At the RPBE//rev-vdW-DF2 level, the reaction MoCp(CO)2(NO)* + O* → Mo(cyclo[CCHCHCHCH])(CO)2(NO)* + OH* on Mo(110) (remark: a much lower path may exist; further bonds break past the saddle) shows an activation barrier from the separately adsorbed reactants of 2.67 eV.
According to rev-vdW-DF2, the reaction RuO₃(OH)* + H* → RuO₃* + H₂O* on the Ru(101̄5) surface (remark: this method missed its lab check; the saddle is only one stage's, and another may be higher; DFT didn't follow the whole path) has an activation barrier from the separately adsorbed reactants of 1.15 eV.
At the optB88-vdW//rev-vdW-DF2 level, cyclo[CCCH₂CH₂CCHCH₂CH]_ad + O_ad → cyclo[CCCH₂CH₂CCCH₂CH]_ad + OH_ad on the (211) surface of Rh (remark: the same calculation in rev-vdW-DF2 missed its lab check) shows an activation barrier from the separately adsorbed reactants of 1.42 eV.
At the r2SCAN+rVV10//rev-vdW-DF2 level, the reaction Ir(C₂H₅)(CO)₃* + H* → Ir(CO)₃* + C₂H₆* on the Ir(111) surface (remark: the same calculation in rev-vdW-DF2 missed its lab check; a ligand is bound by another atom than usual; the barrier may be far too high, as the path may not begin at the reactant's lowest pose; only an estimate, as no saddle converged) shows an activation barrier from the separately adsorbed reactants of 1.34 eV.